Simulation summary

We ran r²SCAN0 on Hg1 Mg7 S2 Te6 (Pm, No. 6) (remark: doubtful: it includes the strain energy of another functional's geometry) and found that its ΔE$_{mix}$ vs. R3m Mg$_4$STe$_3$ and R3m Hg$_4$STe$_3$ is -11.18 meV per atom.

When Mg2Hg2STe3 (Pm) is calculated with r²SCAN0 (remark: doubtful: it includes the strain energy of another functional's geometry), the ΔE$_{mix}$ vs. R3m Mg$_4$STe$_3$ and R3m Hg$_4$STe$_3$ is 3.313 meV per atom.